Simulation summary

barium titanium oxide (R-3)
functional: HSE06
net magnetic moment μ: 0.00 μB/atom

La₃Cu₃Bi₄ (I-43d)
functional: r2SCANh
net magnetic moment μ: 0.00 μB/atom

Ca₄TiN₄ (P-1)
functional: r2SCANh
net magnetic moment μ: 0.00 μB/atom

Cs₂AsSe₂ (C2/m)
functional: HSE06+D3
net magnetic moment μ: 0.00 μB/atom

Y₄SiN₄ (Cmcm)
functional: r2SCAN
remark: the magnetic order is undecided
net magnetic moment μ: 0.03 μB/atom

Ti₂Al₂N (P-3m1)
functional: PBEsol
net magnetic moment μ: 0.00 μB/atom

Nb₂In₂C (P-3m1)
functional: r2SCAN
net magnetic moment μ: 0.00 μB/atom

RbHf₃B₉ (P6/mmm)
functional: r2SCAN
net magnetic moment μ: 0.00 μB/atom

InGaSb2 (I-42d)
functional: HSE06
net magnetic moment μ: 0.00 μB/atom

V3GaC2 (P63/mmc)
functional: r2SCAN
net magnetic moment μ: 0.00 μB/atom

CaPdInPb (Cmc2₁)
functional: r2SCAN
net magnetic moment μ: 0.00 μB/atom

LiHf₂N₃ (C2/m)
functional: r2SCANh
net magnetic moment μ: 0.00 μB/atom